formula, space group, functional, result, expt.
BaPd2Pt, R-3m, r²SCAN, nearest neighbours (Pd–Pt) 2.68 Å; nearest neighbours (Ba–Pd) 3.22 Å; nearest neighbours (Ba–Pt) 3.26 Å, -
Co2 Ge2 U1, No. 139, r²SCAN, "sizes of spin moments (with spin-orbit coupling, U) 2.09 μB; sizes of spin moments (with spin-orbit coupling, Co) 1.24 μB; net spin moment (with spin-orbit coupling) 0.01 μB per formula unit", -
Cl7 Cs2 K1 Mn2, No. 139, r2SCAN+U+rVV10, energy above hull 24 meV/atom; density 3.22 g/cm³, -
Co1 Mn1 O3, No. 12, r2SCAN+U, magnetic moment 0.00 μB per atom, "Co1 Mn1 O3 (ilmenite, R-3): saturation moment per atom 0.144 μB (extrapolated to 0 K and infinite field)"
Al1 Co1 Mn1 O4, No. 91, r²SCAN, Neel temperature 32 K; mean field temperature 88 K; Curie Weiss temperature -120 K; magnon bandwidth 16 meV; fastest magnon speed 5.2 km/s; slowest magnon speed 2.3 km/s, -
H2 Te1, No. 11, r2SCAN+rVV10, interband ε2 (0.5 eV) 19; interband ε2 (0.75 eV) 13; interband ε2 (1 eV) 3.8; interband ε2 (1.25 eV) 1.8; interband ε2 (1.5 eV) 1.0; interband ε2 (2 eV) 0.50, -
Pt8Cu2Sn, C2/m, r²SCAN, resistivity times mean free path along worst axis 17.4 ×10⁻¹⁶ Ω m², -
LiVO(AsO4), Pnma, r2SCAN+U, mean Bader charge (Li) 0.91 e; mean Bader charge (V) 2.21 e; mean Bader charge (As) 2.89 e; mean Bader charge (O) -1.20 e, -
B4 Ca2 Ir5, No. 69, r²SCAN, states at the Fermi level 0.36 per eV per atom, -
Bi1 O6 Sb1 V1, No. 15, r2SCAN+U, bulk modulus 147 GPa, -
Ag1 Hf1 Pt1, No. 129, r²SCAN, "electrons per atom (filled shells, Hf 5d) 3.0; band centre from the Fermi level (filled shells, Hf 5d) -3.08 eV; electrons per atom (filled shells, Pt 5d) 8.9; band centre from the Fermi level (filled shells, Pt 5d) -3.77 eV; electrons per atom (filled shells, Ag 4d) 9.7; band centre from the Fermi level (filled shells, Ag 4d) -5.41 eV", -
Al1 Mo1 V1, No. 63, r²SCAN, states at the Fermi level 0.43 per eV per atom, -
Al1 O6 Sr2 Zr1, No. 225, HSE06, theoretical gap of one spin 6.34 eV, -
Cu2 S1 Se1 Te1 Zr1, No. 12, r²SCAN, electron mass (along b) 0.28 m_e; electron mass (at 23° from [101]) 1.1 m_e; electron mass (at 28° from [10−1]) 1.8 m_e, -
stannite-type Cu2CdSnS4, -, r²SCAN, bulk over shear modulus 2.81; longitudinal sound speed 4.72 km/s; transverse sound speed 2.32 km/s; mean sound speed 2.60 km/s; Debye temperature 280 K; minimum lattice thermal conductivity 0.68 W/(m K), -
Cs2 I6 O18 Pt1, No. 148, r²SCAN, bulk modulus 27 GPa, -
CsK2CeBr6, P21/c, r2SCAN+U, nearest neighbours (Ce–Br) 2.89 Å; nearest neighbours (K–Br) 3.26 Å; nearest neighbours (Cs–Br) 3.44 Å, -
Fe1 Mo1 Rh6, No. 123, r²SCAN, theoretical band gap 0.00 eV, -
B2 Co1 Hf2 Ru5, No. 127, r²SCAN, quadrupole coupling size (Co) 18.9 MHz; highest NQR line (Co) 4.04 MHz; field gradient Vzz (B) 0.17 ×10²¹ V/m²; field gradient's asymmetry (B) 0.18; quadrupole coupling size (B) 0.168 MHz; highest NQR line (B) 0.085 MHz, -
Ga1 Mg2 Pd2 Sc1, No. 26, r²SCAN, quadrupole coupling size (Ga) 8.98 MHz; highest NQR line (Ga) 5.02 MHz, -
Fe1 Ir2 Si1, No. 123, r²SCAN, interband ε2 (0.5 eV) 21; interband ε2 (0.75 eV) 37; interband ε2 (1 eV) 36; interband ε2 (1.25 eV) 31; interband ε2 (1.5 eV) 32; interband ε2 (2 eV) 19, -
Ni5 Pt6 Zn1, No. 65, r²SCAN, "sizes of spin moments (with spin-orbit coupling, Pt) 0.31 μB; net spin moment (with spin-orbit coupling) 6.15 μB per formula unit", -
ZrNbCr4, F-43m, r²SCAN, reflectance (450 nm) 61 %; reflectance (550 nm) 68 %; reflectance (633 nm) 66 %; reflectance (650 nm) 66 %, -
Ba1 Pb3 Te4, No. 65, r2SCAN+rVV10, hole mass (along c) 0.45 m_e; hole mass (along b) 0.56 m_e; hole mass (along a) 0.59 m_e, -